## EuZn2Sn2 (space group P4/nmm), (100) face, 9.1 Å thick layer
DFT-HSE06 results
remark: doubtful
WF: 3.96 eV

## IrPd2Sn4, thin (10-11)-oriented layer, ~11 Å thick, indexed on the ordered crystal's axes
v2-sregTM results
WF: 4.35 eV

## Ta4Pd (space group Fmmm), (010) face, 9.0 Å thick layer
DFT-PBEsol results
WF: 4.70 eV

## Pd2P (space group Cmc21), (010) surface, 8.3 Å film
BEEF-vdW results
WF: 5.29 eV

## manganese disulfide (space group R-3m), isolated sheet, 2 layers thick
DFT (LDA) results
WF: 6.02 eV

## BaPdGe (space group P2_13), (001) face, 13.5 Å thick layer
DFT-PBEsol results
WF: 3.13 eV

## Y2PtGa2, thin (010)-oriented layer, film thickness ~8 Å, plane indexed on the ordered lattice, Al replacing the outermost Ga atoms
DFT-HSE06 results
remark: doubtful: this k-mesh is coarse for a metal
WF: 3.84 eV

## RuBiO4 (space group P2_1/c), (001) face, 3.7 Å thick layer
DFT (LDA) results
WF: 5.11 eV

## Pt3TeS4Se, P substituting for S (site 1 of 2) in a sheet, 1 in 16
r2SCAN+SOC results
remark: doubtful
WF: 5.10 eV

## Hf3Si2 (space group P4/mbm), (100) face, 10.5 Å thick layer
DFT-PBEsol results
WF: 3.87 eV

## Co3CuAl2 (space group P3m1), (11-20) surface, 6.5 Å film
DFT-PBEsol results
WF: 4.41 eV

## WRu4Al3 (space group I4/mmm), (100) face, 4.2 Å thick layer
r2SCAN+SOC results
WF: 4.78 eV

## LaNi2BiAs (space group P4/nmm), (100) surface, 8.8 Å film
DFT-HSE06 results
remark: doubtful: the cells may differ in a second way, such as a distortion that only some of them made, so their differences needn't come from the stated change
WF: 3.98 eV

## V4NiGa (space group Cmmm), (100) face, 9.8 Å thick layer
DFT (LDA) results
WF: 4.78 eV

## VRuGa (space group I4mm), (110) surface, 10.6 Å film
SG4 results
WF: 4.63 eV

## Y2RuIn3 (space group P6_3/mmc), (10-10) face, 10.0 Å thick layer
DFT (LDA) results
WF: 3.63 eV

## Hf2CoAu (space group P21/m), (010) surface, 8.3 Å film
DFT (LDA) results
WF: 3.94 eV

## La3As2S (space group P-3m1), (11-20) face, 12.8 Å thick layer
r2SCAN+SOC results
WF: 2.73 eV

## NiBi2O6 (space group P4_2/mnm), (001) face, 14.7 Å thick layer
SOGGA results
WF: 5.18 eV

## CaMnFeGe2 (space group I-4m2), (100) surface, 3.9 Å film
DFT-PBEsol results
WF: 3.84 eV

## Ni3Te2Se4 (space group C2/m), (110) surface, 10.8 Å film
DFT (LDA) results
WF: 5.25 eV

## β-PtO2 (space group Pnnm), (110) surface, 9.5 Å film
HSE12 results
WF: 7.73 eV

## ZrIn2, thin (001)-oriented layer, roughly 14 Å in thickness, outermost In sites occupied by Sn
DFT-r2SCAN results
WF: 3.83 eV

## Ta2Pd4Au3 (space group C2/m), (001) face, 16.3 Å thick layer
DFT-HSE06 results
WF: 4.79 eV

## HfAu5 (space group Cmmm), (010) face, 12.0 Å thick layer
HISS results
WF: 5.05 eV

## CaPd2SiP (space group I4mm), (100) face, 6.2 Å thick layer
DFT-HSE06 results
WF: 4.04 eV

## TaW3 (space group Immm), (100) face, 9.5 Å thick layer
SOGGA results
WF: 4.22 eV

## HfIrCuAl (space group F-43m), (110) face, 4.4 Å thick layer
vdW-DF-cx results
WF: 3.73 eV

## Sc2HfRu3 (space group P4/mmm), (101) face, 6.0 Å thick layer
rev-vdW-DF2 results
remark: doubtful
WF: 3.83 eV

## ZrTi2Pt3Si3 (space group P3m1), (11-20) face, 4.2 Å thick layer
DFT-PBEsol results
WF: 3.88 eV

## W4Mo5 (space group I4/mmm), (110) face, 6.7 Å thick layer
DFT-PBEsol results
WF: 4.84 eV

## Ta5Pd (space group Cmmm), (100) face, 6.9 Å thick layer
DFT-PBEsol results
WF: 4.68 eV